First-principles data

gaseous TiO, name: titanium monoxide | ωB97M-V//ωB97X-D3(BJ) (remark: not checked against measurements) | vertical ionization energy: 6.82 eV | EA_vert: 1.19 eV | adiabatic electron affinity: 1.22 eV | first VDE of the corresponding monoanion: 1.24 eV
Cu_Sc substitutional defect at the coincidence-site interface of Al3Sc(111) and TiN(111), the latter Ti-terminated, areal solute density 1/0.87 nm⁻², commensurate 1:4 surface cells, θ = 0°, ε(TiN) = -3.4%, -3.4% | PBEsol (remark: the same calculation in r2SCAN missed its lab check; an idealized interface, with no sites tried inside the TiN; the conductor would break within itself first) | ΔW_sep per solute atom (Rice-Wang), solute on the Al3Sc fracture surface, negative for embrittlement: 0.67 eV
elementary step MoO(NH2)* → Mo(NH2)* + O* on β-Mo2N(001) (Mo/N termination) | RPBE//rev-vdW-DF2 | barrier height from the adsorbed reactant to the transition state: 1.79 eV
gas-phase reaction Al(CH3CH(CH2)CH3)2(CH3) → Al(CH3CH(CH2)CH3)(CH3) + CH3CH(CH2)CH3 | CCSD(T)//PBE0-D3(BJ) (remark: not checked against measurements) | ΔrH(298 K): 329.5 kJ mol⁻¹
BPSG dielectric containing three boron and two phosphorus atoms per 14 silicon atoms (represented by Si28B6P4O75), one triplet O2 molecule, deepest energy well in a single cell, centered 3.11 Å from the closest atom of the undisturbed matrix, with a closest O–O contact of 3.05 Å | rev-vdW-DF2 on r2SCAN+rVV10 geometries (remark: not checked against measurements; the glass is a bond-switching model; the search can miss sites where the gas takes an electron or reacts) | binding energy of the dissolved species in the host (free gas as zero, negative if bound): -0.26 eV
(110) face of rutile SnO2 without adsorbates, reaction Sn* + Htfac(g) → Sn(tfac)* + H* (on O) (tfac = trifluoroacetylacetonate) at a top Sn atom (originally bonded to 5 O), periodic surface cell, 1.29 nm² in area | rev-vdW-DF2//r2SCAN+rVV10 (remark: not checked against measurements; sensitive to the slab's thickness) | energy change on ligand uptake: -2.48 eV
adsorbed Al atom on AlCl-precovered Rh(111), AlCl precoverage 9.9 × 10¹⁴ cm⁻², slab area 1.01 × 10⁻¹⁴ cm² per cell | r2SCAN+rVV10//rev-vdW-DF2 (remark: the same calculation in rev-vdW-DF2 missed its lab check on clean surfaces; the layer rearranges into a higher form than its reference, and a lower one may exist; the slab's lower magnetic state isn't used) | E_form relative to bulk Al: -0.75 eV | change in adsorption energy relative to the clean surface (positive = weaker binding): 0.32 eV
NH2 adlayer on the Si-terminated TaSi2 (10-12) facet, slab area 1.53 × 10⁻¹⁴ cm² per cell | rev-vdW-DF2 (remark: the surface itself rearranges; lies above a mixture of thinner and denser layers in rev-vdW-DF2) | Φ at 13.8 adsorbates per nm²: 2.22 eV | average Bader charge per adsorbate at a coverage of 13.8 nm⁻²: -0.77 e
clean Mo(110) surface, acetone adsorbed, 1.12 nm² of surface per supercell | RPBE//r2SCAN+rVV10 (remark: not checked against measurements; the adsorbed molecule has a nearly broken bond) | E_ads of the molecule (negative = bound): -0.68 eV
hafnon (hafnium orthosilicate), Hf vacancy, charge +2, spin 1, about C2 symmetry, nucleus: Si with 4 O at 1.57 to 1.72 Å, 3.37 Å from the atom with the most spin, mean of 2 alike | r2SCAN on HSE06 geometries (remark: the state is in doubt; the isotropic part lacks core polarization) | isotropic HFCC of ²⁹Si: 0.59 MHz | axial component b of the ²⁹Si hyperfine tensor (A∥ = a + 2b): -0.19 MHz
C in Fd-3m, Hf on C's site, net spin 0 μB at charge 0 and 1 μB at charge -1 | r²SCAN (remark: one charge would lose its carrier to a band; such values missed their lab check) | relaxation energy in charge state 0, from the equilibrium geometry of charge state -1: 0.03 eV | mean number of phonons emitted (Huang–Rhys factor) on relaxing in charge state 0 from the charge -1 geometry: 1.3 | accepting-mode phonon energy ħΩ for charge state 0, along the 0/-1 configuration coordinate: 19 meV | relaxation energy in charge state -1, from the equilibrium geometry of charge state 0: 0.48 eV | mean number of phonons emitted (Huang–Rhys factor) on relaxing in charge state -1 from the charge 0 geometry: 27 | accepting-mode phonon energy ħΩ for charge state -1, along the 0/-1 configuration coordinate: 18 meV
4H-silicon carbide in P63mc, complex formed by an interstitial N atom and an interstitial N atom, 4H polytype, charge -1, spin 1/2, about C1 symmetry, nucleus: N with 1 C at 1.40 Å and 2 Si at 1.68 to 1.76 Å, part of the defect, 2.17 Å from the atom with the most spin | HSE06 (remark: this charge is never the stable one) | ¹⁴N HFC principal value Aii (lowest in magnitude): -1.06 MHz | ¹⁴N principal hyperfine coupling constant (middle by magnitude): -1.58 MHz | principal ¹⁴N hyperfine coupling constant of largest magnitude: 9.59 MHz | core spin-polarisation contribution to the ¹⁴N Fermi contact term: -3.70 MHz
F-covered W(110) (8.0 F atoms per nm² on the terrace), etch step *WO2F + *F → WO2F2(g) (the W is an adatom, and takes F from the terrace), periodic surface cell, 1.13 nm² in area | r2SCAN+rVV10 (remark: the saddle may be that of another motion) | zero-point energy (ZPE) contribution to the barrier height, relative to the path's starting point: -0.01 eV
reaction Ru(Cp)* + H* → Ru* + CpH* on Ru(0001) | harmonic transition-state theory on RPBE//rev-vdW-DF2 (remark: the saddle is only one stage's, and another may be higher; DFT didn't follow the whole path) | base-10 logarithm of the per-site forward rate constant in s⁻¹ at 200 °C and unit coverages: -13.0 | base-10 logarithm of the per-site forward rate constant in s⁻¹ at 300 °C and unit coverages: -8.7 | base-10 logarithm of the per-site forward rate constant in s⁻¹ at 400 °C and unit coverages: -5.8 | common logarithm of the rate constant of the back reaction in s⁻¹ per site, at 300 °C and unit coverages: 3.4
Ni3SrGe2 in P63/mmc | r2SCAN + SOC (remark: not checked against measurements) | resistivity–mean free path product for transport along a, constant-λ approximation: 9.16 ×10⁻¹⁶ Ω m² | resistivity–mean free path product for transport along c, constant-λ approximation: 134 ×10⁻¹⁶ Ω m² | (ρ₀λ)_avg, average over transport directions, constant mean free path: 13.3 ×10⁻¹⁶ Ω m²
an isolated pair of neutral Ti and Pd atoms, lowest electronic state found, relative to the separate atoms | scalar-relativistic LDA (remark: not checked against measurements) | interaction energy at a separation of 2 Å: -3.994 eV
brookite TiO2 alloyed with Zr on the Ti sublattice (2 Zr per 8 formula units), one quasi-random cell, stress-free, space group Pc | r2SCAN+rVV10 (remark: not checked against measurements; the brookite cell's phonons weren't tested) | smallest unit-cell parameter: 5.228 Å | median of the lattice constants a, b and c: 5.532 Å | longest unit-cell edge: 9.377 Å | unit-cell volume per formula unit (V/Z): 33.89 Å^3 | maximum displacement from an ideal lattice site: 0.16 Å
amorphous multicomponent oxide with In, Ga and Zn cations in a mole ratio of 3:1:2, O atom (bonded to 3 In and 1 Zn; 3.76 Å from the defect) at interstitial H (charge -1; as H on metal; nearest metals Zn at 1.6 Å, Zn at 1.7 Å, Ga at 3.1 Å, In at 3.3 Å and In at 3.3 Å) | HSE06 on r2SCAN geometries (remark: such values missed their lab check; a learned potential made the glass; usually not the lowest form at this charge) | ¹⁷O quadrupole coupling constant (C_Q): 1.45 MHz
an O vacancy near the interface of amorphous Al2O3 on amorphous InGa3Zn2O8, 0.3 Å into the amorphous InGa3Zn2O8 from interface 1, at a site bonded to 1 Al + 1 Ga + 1 Zn | HSE06 (remark: one site in one model; a metastable level; the glass itself may hold the carrier; not converged with the cell's size; this method missed its lab check; includes rebonding) | E − EV of amorphous InGa3Zn2O8 for the vertical +1 → 0 transition: 3.36 eV | E_rel (q: +1 → 0, after the vertical transition): 1.23 eV | E − EV of amorphous InGa3Zn2O8 for the vertical 0 → +1 transition: 0.64 eV | E_rel (q: 0 → +1, after the vertical transition): 1.49 eV | ΔQ (+1/0): 17.8 amu^½ Å
W in place of Nb at the 180° domain wall on (11-20) in R3c LiNbO3, the Y wall, charge +1, defect at (0, 0, 0) of the non-polar parent's rhombohedral cell, one defect per 82 Å² of wall | r2SCAN+rVV10 (remark: not checked against measurements; uncorrected for its images' field, which can attract the wall) | defect binding energy at the domain wall, where positive values favor binding: 0.000 eV | absolute domain-to-domain energy difference of the defect: 0.000 eV
one Ru interstitial in porous carbon-doped oxide (SiCOH) with a methyl-to-Si ratio of 2/3, charge: 0, configurational average over supercells | PBEsol on r2SCAN geometries (remark: not checked against measurements; the glass is a bond-switching model; charge or spin leaves the guest in some cells; an electronic state is unsure; a lower path may be missing; a saddle is unconfirmed) | Em (10 Å, from lowest-energy site): 3.99 eV
an isolated pair of neutral Lu and W atoms, lowest electronic state found, relative to the separate atoms | scalar-relativistic Hartree-Fock (remark: not checked against measurements; lacks spin-orbit coupling, which matters here) | interaction energy at a separation of 1.8 Å: 8.137 eV | interaction energy at a separation of 2 Å: 4.165 eV | interaction energy at a separation of 2.2 Å: 1.986 eV
breakup of free W(C2H4)(CO)4⁺ into the C2H4⁺ fragment ion and its neutral partner W(CO)4 | ωB97M-V//ωB97X-D3(BJ) (remark: not checked against measurements) | ΔE of dissociation at 0 K: 4.47 eV
polar orthorhombic hafnium dioxide in Pca21, interstitial C atom, most stable configuration on the diffusion path | PBEsol (remark: a rival form or path lies close; not checked against measurements) | min eig(Pij), elastic dipole tensor, q = -2, EF − E_VBM = 0 (positive for expansion): 2.7 eV | median eigenvalue of Pij for q = -2 and EF = Ev (positive = lattice expansion): 12.4 eV | most positive principal value of the elastic dipole tensor for charge state -2, Fermi level pinned at the VBM (positive for an expansive defect): 24.7 eV